Relaxed structures from a DFT study of these cases:
- Pt on Si's site with added H near the interface of Si3N4 on Si(001)
- Pt on Si's site near the interface of Si3N4 on Si(001)

They can include metastable forms and reference structures, such as a clean host or a free molecule. Learned potentials proposed many of the starting structures, and made any amorphous part.

A periodic cell (H18N72PtSi162, charge +2), relaxed in r2SCAN:
253
Lattice="11.5491 0 0 0 11.5491 0 0.5542 0.4135 28.1478" pbc="T T T"
N 6.863 3.523 0.026
N 11.405 5.031 0.09
Si 6.577 8.947 0.059
N 6.567 10.634 0.135
H 0.096 5.999 0.268
N 4.042 3.939 0.459
N 4.161 0.215 0.579
Si 9.722 0.452 0.808
Si 9.932 4.545 0.984
Si 9.736 8.46 0.972
Si 2.484 3.462 1.145
Si 5.643 3.789 1.213
Si 2.551 11.515 1.242
Si 2.814 7.713 1.325
Si 5.647 11.403 1.423
Si 5.213 7.82 1.547
Si 9.97 2.355 2.228
Si 2.122 5.651 2.341
Si 9.77 6.375 2.379
Si 5.882 5.791 2.51
Si 9.633 10.187 2.494
Si 5.991 1.904 2.58
Si 2.157 9.621 2.576
Si 2.266 1.799 2.703
Si 5.714 9.658 2.94
Si 8.033 2.133 3.729
Si 0.181 6.025 3.699
Si 0.2 2.12 3.794
Si 7.87 6.021 3.77
Si 0.094 9.852 3.778
Si 3.959 5.742 3.883
Si 7.825 9.811 3.966
Si 4.142 1.903 4.055
Si 3.83 9.703 4.224
Si 7.917 4.048 5.116
Si 0.173 4.08 5.111
Si 0.156 7.883 5.147
Si 0.157 0.194 5.2
Si 7.886 0.238 5.232
Si 4.034 3.897 5.298
Si 3.934 7.66 5.317
Si 7.843 7.839 5.254
Si 3.992 0.091 5.493
Si 9.814 4.02 6.511
Si 9.8 0.141 6.609
Si 2.05 3.992 6.56
Si 6.003 3.992 6.556
Si 2.006 7.796 6.617
Si 5.909 7.785 6.602
Si 9.803 7.789 6.566
Si 5.998 0.145 6.686
Si 2.001 0.164 6.694
Si 9.8 2.123 7.918
Si 9.792 9.708 7.936
Si 2.023 2.119 7.986
Si 5.952 2.109 7.976
Si 2.038 5.878 7.966
Si 5.936 5.875 7.968
Si 9.805 5.872 7.969
Si 2.048 9.718 7.966
Si 5.943 9.704 7.964
Si 3.986 2.111 9.3
Si 7.886 2.124 9.305
Si 3.977 5.888 9.306
Si 7.852 5.897 9.319
Si 3.991 9.713 9.299
Si 7.862 9.67 9.311
Si 11.694 9.667 9.338
Si 11.673 2.109 9.356
Si 11.716 5.823 9.373
Si 7.885 11.68 10.53
Si 3.967 11.679 10.572
Si 11.683 11.66 10.58
Si 3.958 4.003 10.722
Si 7.845 4.02 10.736
Si 11.705 7.73 10.729
Si 3.983 7.785 10.698
Si 7.836 7.768 10.738
Si 0.221 3.955 10.837
Si 5.94 11.713 11.833
Si 2.038 11.647 11.928
Si 9.76 11.604 11.917
Si 9.773 4.047 12.087
Si 5.857 4.08 12.096
Si 2.086 7.696 12.109
Si 9.773 7.721 12.079
Si 5.877 7.789 12.105
Si 2.177 3.895 12.283
Si 5.9 2.047 13.208
Si 9.803 2.004 13.181
Si 5.916 9.857 13.236
Si 1.997 9.729 13.251
Si 9.777 9.702 13.301
Si 2.155 1.814 13.532
Si 5.843 5.91 13.622
Si 9.789 5.889 13.597
Si 2.145 5.849 13.674
Si 3.935 10.163 14.45
Si 7.87 2.114 14.501
Si 11.639 1.971 14.588
Si 7.834 9.694 14.603
Si 11.661 9.75 14.684
Si 7.802 5.874 14.925
Si 11.738 5.913 15.003
Si 4.012 6.051 15.222
Si 3.445 0.803 15.399
Pt 5.761 1.142 15.458
Si 7.994 11.696 15.78
Si 4.096 8.399 15.919
Si 11.5 11.695 16.009
Si 7.865 3.798 16.09
Si 11.709 3.769 16.07
Si 7.785 7.893 16.139
Si 11.81 7.988 16.241
H 9.589 9.829 17.134
Si 1.886 0.333 17.298
Si 9.621 0.718 17.347
Si 9.788 3.182 17.299
Si 9.732 8.344 17.326
Si 2.342 8.756 17.343
Si 3.994 4.303 17.433
Si 5.903 8.592 17.387
Si 6.215 11.782 17.513
Si 6.19 3.192 17.668
Si 1.759 3.335 17.753
N 6.087 10.2 18.14
N 2.132 10.351 18.172
N 1.572 1.676 18.455
N 2.769 7.468 18.474
N 6.395 1.553 18.57
N 5.629 7.462 18.681
N 9.805 4.019 18.886
N 1.281 4.582 18.923
H 11.578 7.235 18.869
N 6.703 4.339 18.958
H 6.446 6.931 18.965
H 6.47 10.104 19.085
N 4.019 5.077 19.232
Si 4.169 6.905 19.345
N 11.15 9.937 19.413
Si 9.928 11.186 19.444
Si 1.357 7.388 19.484
Si 9.835 8.75 19.635
Si 8.253 4.095 19.713
Si 1.274 10.218 19.736
Si 11.309 4.282 19.775
Si 0.785 1.404 20.055
N 10.675 0.916 20.234
Si 5.421 4.291 20.169
Si 2.404 4.925 20.247
N 8.777 10.11 20.171
Si 6.489 1.705 20.315
H 10.053 1.681 20.473
N 1.686 8.791 20.468
N 5.142 2.716 20.714
N 7.872 2.654 20.669
N 0.535 2.97 20.658
N 1.744 6.389 20.769
N 1.618 11.578 20.782
H 4.05 10.331 20.851
N 9.307 7.782 20.991
N 8.414 5.084 21.119
N 4.148 7.162 21.106
H 6.108 8.612 21.134
N 10.97 5.099 21.283
N 6.026 0.572 21.546
H 6.539 5.821 21.545
Si 2.585 7.78 21.487
N 5.77 5.163 21.59
Si 8.367 9.229 21.63
N 3.116 4.409 21.742
Si 9.622 6.186 21.711
N 6.634 9.235 21.743
N 4.01 10.42 21.868
Si 8.348 3.626 22.037
Si 11.28 3.519 22.061
Si 4.907 1.804 22.184
Si 4.29 5.733 22.194
Si 2.669 11.495 22.223
N 3.193 1.599 22.344
Si 5.716 10.58 22.326
N 9.824 2.804 22.404
H 11.6 8.831 22.539
Si 2.534 3.131 22.812
H 11.039 11.577 22.806
N 11.322 7.988 23.031
N 2.433 8.107 23.076
N 0.859 3.064 23.212
N 8.984 9.548 23.249
N 9.322 6.431 23.439
N 8.016 3.821 23.73
N 5.464 2.041 23.827
N 2.117 10.856 23.789
N 10.912 11.531 23.816
N 8.245 0.955 23.867
Si 9.133 2.42 23.925
N 4.248 5.967 23.89
Si 1.13 7.446 23.908
Si 9.845 8.097 23.851
N 6.074 10.831 24.022
N 1.392 5.802 24.054
H 4.458 7.927 24.237
Si 9.251 11.091 24.198
N 3.128 3.557 24.335
Si 2.693 9.265 24.303
Si 6.612 0.889 24.464
H 0.632 5.294 24.506
Si 8.419 5.34 24.505
Si 2.85 5.221 24.738
N 4.326 8.838 24.666
Si 12.014 2.759 24.839
Si 0.823 11.554 24.776
N 7.066 6.314 24.889
Si 5.517 5.658 25.017
N 10.311 2.518 25.082
Si 4.487 2.809 25.074
N 1.43 8.446 25.3
Si 5.577 9.771 25.304
N 1.325 1.5 25.523
N 10.125 8.409 25.563
N 5.254 4.158 25.784
N 11.974 4.112 25.882
N 8.829 10.844 25.869
N 9.138 4.889 26.029
N 11.922 10.72 26.146
N 6.592 1.013 26.202
N 3.942 1.747 26.317
Si 10.34 3.736 26.26
N 7 8.846 26.288
Si 11.694 9.042 26.262
Si 8.84 9.23 26.367
N 2.83 5.349 26.474
Si 6.785 7.084 26.453
N 4.749 10.586 26.519
N 5.203 6.536 26.559
Si 2.322 1.726 26.945
Si 5.045 0.638 27.008
H 4.051 10.041 27.01
Si 8.015 11.941 27.049
Si 4.456 5.076 27.07
Si 1.431 4.59 27.156
H 10.322 3.255 27.639
Si 8.59 5.077 27.696
N 7.8 6.58 27.698
Si 12.013 11.078 27.829
N 9.048 1.336 27.91
N 2.065 3.192 27.931
H 2.99 8.306 28.04
N 11.622 9.247 28.027
N 2.048 11.892 27.995
H 7.764 2.971 28.125
H 8.394 7.306 28.088
N 8.859 8.997 28.071

A periodic cell (H18N72PtSi162, charge +1, net moment 1 μB), relaxed in r2SCAN:
253
Lattice="11.5491 0 0 0 11.5491 0 0.5542 0.4135 28.1478" pbc="T T T"
N 6.869 3.532 0.033
Si 6.57 8.957 0.046
N 11.41 5.033 0.105
N 6.568 10.645 0.131
H 0.101 6.003 0.272
N 4.044 3.935 0.47
N 4.164 0.231 0.58
Si 9.722 0.46 0.801
Si 9.929 4.558 0.983
Si 9.725 8.471 0.971
Si 2.487 3.458 1.149
Si 5.647 3.795 1.215
Si 2.557 11.519 1.239
Si 2.819 7.718 1.309
Si 5.651 11.414 1.416
Si 5.212 7.829 1.533
Si 9.973 2.366 2.22
Si 2.13 5.66 2.334
Si 9.773 6.392 2.375
Si 5.888 5.807 2.5
Si 9.633 10.202 2.483
Si 5.998 1.912 2.578
Si 2.168 9.624 2.563
Si 2.274 1.8 2.708
Si 5.712 9.666 2.922
Si 8.043 2.148 3.721
Si 0.19 6.043 3.686
Si 0.104 9.867 3.749
Si 0.206 2.131 3.786
Si 7.876 6.041 3.759
Si 3.97 5.761 3.878
Si 7.82 9.832 3.937
Si 4.152 1.915 4.056
Si 3.837 9.717 4.212
Si 0.188 4.098 5.094
Si 7.931 4.07 5.1
Si 0.172 7.912 5.126
Si 0.171 0.196 5.18
Si 7.892 0.245 5.211
Si 7.854 7.874 5.228
Si 4.05 3.916 5.291
Si 3.953 7.682 5.311
Si 4.007 0.099 5.488
Si 2.063 4.012 6.546
Si 6.026 4.013 6.543
Si 9.832 4.046 6.49
Si 9.813 7.838 6.529
Si 9.81 0.131 6.573
Si 2.019 7.825 6.598
Si 5.937 7.818 6.586
Si 2.012 0.173 6.678
Si 6.017 0.157 6.673
Si 9.812 2.113 7.846
Si 2.051 5.91 7.942
Si 5.976 5.911 7.943
Si 9.815 5.935 7.913
Si 9.811 9.728 7.948
Si 2.037 2.129 7.96
Si 5.981 2.123 7.953
Si 2.064 9.738 7.967
Si 5.98 9.727 7.967
Si 4.009 2.127 9.26
Si 7.934 2.114 9.256
Si 11.662 2.114 9.288
Si 4.011 5.93 9.253
Si 7.898 5.924 9.292
Si 11.706 5.913 9.316
Si 4.021 9.728 9.285
Si 7.887 9.685 9.341
Si 11.721 9.697 9.355
Si 4.022 11.698 10.547
Si 7.931 0.162 10.551
Si 11.696 0.159 10.584
Si 3.998 4.044 10.634
Si 7.92 4.014 10.651
Si 11.665 4.01 10.67
Si 4.017 7.803 10.685
Si 7.866 7.766 10.759
Si 11.742 7.77 10.767
Si 5.981 11.72 11.839
Si 5.957 4.012 11.94
Si 2.095 11.721 11.89
Si 2.057 4.02 11.98
Si 9.804 11.659 11.96
Si 9.794 4.053 12.085
Si 2.155 7.741 12.143
Si 5.888 7.724 12.12
Si 9.801 7.754 12.117
Si 5.814 2.069 13.214
Si 6.038 9.828 13.199
Si 9.811 2.046 13.265
Si 2.229 2.082 13.262
Si 9.8 9.745 13.343
Si 2.023 9.828 13.265
Si 5.887 5.744 13.544
Si 2.12 5.769 13.573
Si 9.798 5.899 13.611
Si 4.052 10.207 14.315
Si 7.791 2.01 14.518
Si 11.801 2.026 14.583
Si 7.871 9.733 14.672
Si 11.706 9.785 14.712
Pt 4.042 2.263 14.791
Si 4.003 4.804 14.754
Si 7.793 5.819 14.94
Si 11.776 5.897 15
Si 7.867 11.718 15.914
Si 11.662 11.739 16.012
Si 7.861 3.721 16.087
Si 11.737 3.775 16.114
Si 7.772 7.872 16.145
Si 4.059 0.263 16.224
Si 11.867 7.988 16.232
Si 4.196 9.175 16.249
Si 3.991 3.677 16.84
H 9.627 9.79 17.122
Si 9.699 0.675 17.287
Si 9.803 3.149 17.295
Si 9.757 8.303 17.311
Si 1.963 0.261 17.464
Si 2.318 8.802 17.461
Si 6.134 11.699 17.48
Si 6.034 8.666 17.579
Si 6.212 3.2 17.697
Si 1.782 3.292 17.797
N 6.298 10.2 18.364
N 2.012 10.312 18.357
N 1.583 1.643 18.532
N 6.359 1.56 18.502
N 2.772 7.498 18.527
H 6.298 6.605 18.615
N 5.646 7.387 18.678
N 9.813 4.01 18.88
H 11.596 7.209 18.901
N 6.676 4.356 18.964
N 1.335 4.539 18.967
H 7.058 10.2 19.063
N 4.033 5.132 19.431
Si 4.178 6.874 19.393
Si 9.897 11.166 19.432
Si 1.362 7.368 19.546
N 11.09 9.897 19.507
Si 9.79 8.721 19.636
Si 8.246 4.088 19.698
Si 11.331 4.269 19.784
Si 1.185 10.18 19.884
Si 0.745 1.379 20.107
N 8.709 10.088 20.14
N 10.628 0.891 20.248
Si 5.386 4.327 20.198
Si 6.449 1.704 20.262
Si 2.486 4.919 20.269
H 10.007 1.672 20.435
N 7.849 2.641 20.645
N 1.626 8.752 20.579
N 5.126 2.725 20.709
N 0.49 2.943 20.682
N 1.768 6.361 20.811
H 4.005 10.306 20.881
N 1.538 11.56 20.892
N 9.28 7.773 21.005
N 8.408 5.068 21.109
H 6.107 8.652 21.097
N 4.172 7.209 21.174
N 10.964 5.097 21.287
N 6.005 0.578 21.528
Si 2.593 7.753 21.542
H 6.532 5.823 21.603
Si 8.336 9.223 21.631
N 5.793 5.134 21.669
Si 9.605 6.172 21.706
N 3.106 4.4 21.814
N 6.612 9.224 21.773
N 3.988 10.425 21.896
Si 8.312 3.613 22.023
Si 11.256 3.518 22.072
Si 4.895 1.815 22.171
Si 4.3 5.735 22.219
Si 5.701 10.588 22.314
Si 2.656 11.498 22.27
N 3.181 1.6 22.37
N 9.796 2.804 22.409
H 11.602 8.784 22.504
Si 2.517 3.132 22.845
H 11.04 11.575 22.812
N 11.316 7.983 23.055
N 2.427 8.091 23.13
N 0.835 3.063 23.232
N 8.973 9.551 23.247
N 9.302 6.43 23.438
N 7.995 3.822 23.731
N 5.452 2.05 23.826
Si 9.831 8.096 23.846
N 2.115 10.852 23.837
N 10.904 11.532 23.822
N 8.232 0.957 23.868
Si 9.113 2.428 23.925
N 4.232 5.966 23.924
Si 1.115 7.442 23.941
N 6.058 10.839 24.019
N 1.369 5.8 24.095
Si 9.239 11.094 24.19
H 4.451 7.931 24.256
Si 2.683 9.257 24.338
N 3.096 3.548 24.381
Si 6.598 0.896 24.455
H 0.609 5.286 24.533
Si 8.401 5.34 24.498
N 4.317 8.832 24.704
Si 2.837 5.22 24.755
Si 0.807 11.55 24.791
Si 11.994 2.755 24.852
N 7.053 6.315 24.899
Si 5.506 5.654 25.029
N 10.288 2.519 25.091
Si 4.477 2.811 25.078
N 1.416 8.441 25.338
Si 5.571 9.78 25.301
N 1.303 1.496 25.543
N 10.11 8.406 25.566
N 5.249 4.152 25.8
N 11.956 4.098 25.91
N 8.82 10.847 25.865
N 9.126 4.897 26.026
N 6.587 1.021 26.199
N 11.893 10.721 26.16
N 3.934 1.742 26.321
Si 10.318 3.735 26.264
N 6.995 8.85 26.291
Si 11.675 9.043 26.274
Si 8.831 9.235 26.362
N 2.822 5.35 26.497
Si 6.778 7.086 26.458
N 4.76 10.588 26.535
N 5.201 6.531 26.582
Si 2.316 1.725 26.946
Si 8.011 0.398 27.038
Si 5.046 0.645 27.006
H 4.049 10.047 27.009
Si 4.451 5.073 27.08
Si 1.426 4.585 27.168
H 10.277 3.267 27.648
Si 8.589 5.09 27.692
N 7.797 6.59 27.705
Si 12.009 11.08 27.836
N 9.045 1.338 27.907
N 2.063 3.188 27.944
H 2.99 8.313 28.027
N 11.618 9.248 28.04
N 2.046 11.889 28
H 7.765 2.979 28.121
H 8.395 7.318 28.086
N 8.853 9.007 28.07

A periodic cell (H18N72PtSi162, charge +1, net moment 1 μB), relaxed in r2SCAN:
253
Lattice="11.5491 0 0 0 11.5491 0 0.5542 0.4135 28.1478" pbc="T T T"
N 6.869 3.532 0.03
Si 6.569 8.956 0.043
N 11.408 5.032 0.112
N 6.567 10.644 0.133
H 0.093 6.005 0.271
N 4.043 3.931 0.471
N 4.161 0.225 0.583
Si 9.721 0.458 0.799
Si 9.925 4.556 0.983
Si 9.725 8.472 0.966
Si 2.486 3.454 1.149
Si 5.645 3.791 1.212
Si 2.554 11.514 1.239
Si 2.817 7.713 1.314
Si 5.649 11.409 1.417
Si 5.213 7.827 1.535
Si 9.971 2.363 2.22
Si 2.128 5.651 2.333
Si 9.77 6.389 2.374
Si 5.885 5.8 2.497
Si 9.633 10.197 2.487
Si 5.997 1.908 2.575
Si 2.164 9.619 2.568
Si 2.273 1.795 2.707
Si 5.714 9.662 2.928
Si 8.041 2.139 3.718
Si 0.185 6.03 3.683
Si 0.205 2.122 3.781
Si 7.874 6.029 3.755
Si 0.099 9.857 3.758
Si 3.967 5.749 3.876
Si 7.824 9.824 3.946
Si 4.152 1.905 4.053
Si 3.836 9.709 4.216
Si 0.184 4.084 5.094
Si 7.927 4.058 5.099
Si 0.165 7.891 5.126
Si 0.166 0.195 5.184
Si 7.893 0.245 5.215
Si 7.852 7.854 5.226
Si 4.048 3.904 5.29
Si 3.949 7.668 5.308
Si 4.005 0.094 5.489
Si 2.062 3.996 6.545
Si 6.024 3.998 6.543
Si 9.829 4.021 6.49
Si 9.807 7.805 6.532
Si 9.809 0.14 6.585
Si 2.013 7.806 6.593
Si 5.934 7.799 6.58
Si 6.016 0.149 6.673
Si 2.009 0.167 6.677
Si 9.809 2.117 7.89
Si 2.047 5.891 7.942
Si 5.971 5.893 7.943
Si 9.811 5.892 7.924
Si 2.057 9.723 7.949
Si 5.978 9.711 7.95
Si 9.804 9.716 7.915
Si 2.033 2.12 7.967
Si 5.977 2.114 7.96
Si 4.006 2.113 9.265
Si 7.912 2.113 9.294
Si 11.678 2.114 9.326
Si 4.006 5.912 9.253
Si 7.887 5.885 9.299
Si 11.709 5.867 9.325
Si 4.017 9.705 9.257
Si 7.893 9.673 9.309
Si 11.702 9.678 9.32
Si 4.013 11.665 10.518
Si 7.937 11.679 10.542
Si 3.992 4.03 10.647
Si 11.667 11.67 10.563
Si 7.879 4.006 10.719
Si 11.706 3.997 10.747
Si 4.011 7.792 10.671
Si 7.89 7.758 10.716
Si 11.706 7.755 10.721
Si 5.969 11.666 11.816
Si 2.077 11.648 11.852
Si 5.885 4.032 12.03
Si 5.926 7.72 12.049
Si 9.797 11.642 11.967
Si 2.132 4.022 12.087
Si 9.792 4.041 12.105
Si 2.103 7.728 12.073
Si 9.794 7.746 12.108
Si 2.158 1.993 13.244
Si 5.865 2.019 13.2
Si 6.022 9.768 13.193
Si 9.804 2.031 13.276
Si 2.028 9.759 13.251
Si 9.795 9.73 13.35
Si 2.128 5.867 13.594
Si 5.88 5.85 13.557
Si 9.797 5.894 13.607
Pt 4.032 0.79 14.059
Si 4.046 9.924 14.392
Si 7.801 1.998 14.531
Si 11.777 2.006 14.596
Si 7.86 9.726 14.67
Si 11.709 9.763 14.707
Si 7.802 5.835 14.932
Si 11.763 5.909 14.997
Si 4.015 5.819 15.084
Si 4.1 8.226 15.947
Si 7.828 11.71 15.928
Si 11.652 11.717 16.015
Si 7.847 3.733 16.084
Si 11.748 3.781 16.11
Si 7.763 7.872 16.153
Si 3.986 1.117 16.33
Si 11.843 7.979 16.25
Si 3.992 3.549 16.816
H 9.615 9.794 17.113
Si 9.684 0.68 17.279
Si 9.801 3.162 17.292
Si 9.741 8.309 17.313
Si 1.977 0.331 17.43
Si 6.002 0.261 17.396
Si 5.879 8.576 17.438
Si 2.363 8.727 17.394
Si 6.21 3.231 17.729
Si 1.786 3.316 17.821
N 5.94 10.203 18.117
N 2.135 10.311 18.239
N 6.386 1.57 18.52
N 1.523 1.662 18.537
N 2.784 7.478 18.544
N 5.652 7.453 18.743
N 9.814 4.018 18.881
H 6.414 6.789 18.853
H 11.597 7.224 18.911
N 6.684 4.38 18.986
N 1.329 4.563 18.984
H 6.536 10.171 18.951
Si 4.191 6.881 19.421
N 11.142 9.925 19.429
Si 9.919 11.178 19.417
N 4.035 5.148 19.463
Si 1.37 7.378 19.546
Si 9.833 8.739 19.621
Si 8.251 4.1 19.71
Si 11.329 4.276 19.793
Si 1.258 10.196 19.786
Si 0.728 1.386 20.108
N 8.751 10.091 20.121
Si 5.387 4.338 20.215
N 10.623 0.878 20.292
Si 6.462 1.714 20.27
Si 2.483 4.942 20.286
H 9.995 1.647 20.509
N 1.66 8.783 20.542
N 5.132 2.734 20.717
N 7.854 2.657 20.662
N 0.481 2.948 20.691
N 1.763 6.386 20.829
N 1.581 11.565 20.83
H 4.015 10.295 20.877
N 9.31 7.787 20.994
N 8.412 5.085 21.118
H 6.117 8.659 21.085
N 4.177 7.218 21.198
N 10.967 5.106 21.295
N 6.008 0.585 21.531
Si 2.599 7.779 21.536
H 6.533 5.825 21.637
Si 8.356 9.238 21.605
N 5.792 5.137 21.694
Si 9.614 6.187 21.706
N 6.629 9.245 21.744
N 3.097 4.41 21.828
N 3.995 10.426 21.891
Si 8.312 3.632 22.034
Si 11.255 3.528 22.08
Si 4.893 1.821 22.172
Si 4.294 5.743 22.231
Si 2.658 11.501 22.244
Si 5.708 10.594 22.31
N 3.179 1.604 22.37
N 9.794 2.821 22.421
H 11.602 8.798 22.503
Si 2.514 3.135 22.849
H 11.031 11.593 22.809
N 11.316 7.995 23.052
N 2.419 8.11 23.122
N 0.832 3.066 23.238
N 8.974 9.564 23.236
N 9.299 6.445 23.437
N 7.991 3.835 23.742
N 5.448 2.052 23.83
Si 9.828 8.11 23.839
N 2.109 10.863 23.82
N 10.9 11.545 23.82
N 8.229 0.967 23.871
Si 9.108 2.438 23.933
N 4.224 5.976 23.936
Si 1.114 7.452 23.936
N 6.061 10.84 24.018
N 1.365 5.81 24.101
Si 9.237 11.102 24.185
H 4.439 7.935 24.257
Si 2.678 9.271 24.331
N 3.093 3.552 24.388
Si 6.595 0.899 24.456
H 0.601 5.299 24.534
Si 8.4 5.354 24.499
N 4.311 8.84 24.702
Si 2.831 5.225 24.761
Si 0.805 11.557 24.783
Si 11.99 2.759 24.857
N 7.048 6.323 24.904
Si 5.502 5.659 25.034
N 10.283 2.524 25.1
Si 4.474 2.814 25.081
N 1.416 8.45 25.334
Si 5.566 9.784 25.298
N 1.3 1.5 25.545
N 10.108 8.414 25.562
N 5.248 4.156 25.804
N 11.955 4.103 25.915
N 8.817 10.852 25.863
N 9.128 4.912 26.029
N 6.584 1.022 26.202
N 11.892 10.727 26.154
N 3.933 1.747 26.327
Si 10.316 3.746 26.266
N 6.992 8.853 26.295
Si 11.673 9.049 26.267
Si 8.829 9.239 26.359
N 2.82 5.352 26.504
Si 6.774 7.09 26.463
N 4.758 10.591 26.534
N 5.198 6.534 26.591
Si 2.313 1.726 26.947
Si 8.008 0.399 27.038
Si 5.043 0.646 27.008
H 4.04 10.051 27
Si 4.448 5.074 27.083
Si 1.425 4.586 27.172
H 10.268 3.275 27.65
Si 8.586 5.094 27.692
N 7.792 6.593 27.712
Si 12.007 11.081 27.83
N 9.04 1.336 27.913
N 2.058 3.187 27.948
H 2.987 8.309 28.032
N 11.616 9.253 28.035
N 2.044 11.889 28.001
H 7.767 2.979 28.117
H 8.396 7.32 28.085
N 8.852 9.009 28.069
